{"formula": "intermetallic W2Cr", "case": "slab cut parallel to the (101) plane, about 12 Å thick ({310} on the underlying cubic axes), with Mo for the outermost W", "xc": "PBEsol", "average nearest-neighbor distance [Å]": 2.533, "separation of the outermost nuclei along the surface normal [Å]": 10.32, "shortest interatomic distance between a substituted site and the remainder of the film [Å]": 2.413}